We ran r2SCAN on HSE06 geometries on an Al–N defect pair (Al_Ga–N_i) in GaN (charge +1, spin 1, about Cs symmetry, nucleus: Ga with 4 N at 1.96 Å, 2.92 Å from the atom with the most spin) and found that its ⁶⁹Ga quadrupole coupling constant is 2.48 MHz and its atomic spin population (Voronoi partitioning) is 0.001 electrons.

We ran DD-PBE0 on HSE06 geometries on a P-on-O substitution (P_O) in beta-Ga2O3 (charge 0, spin 1/2, on the O site with 3 Ga at a mean 1.91 Å, about Cs symmetry, nucleus: Ga with 4 O at 1.84 to 1.87 Å, 3.06 Å from the atom with the most spin, mean of 2 alike) (remark: this charge is never the stable one) and found that its ⁶⁹Ga quadrupole coupling constant is 18.4 MHz and its atomic spin population (Voronoi partitioning) is 0.010 electrons.